Lu₃SeP₂ [Immm, no. 71] by DFT (LDA) => volume 20.2 Å^3/atom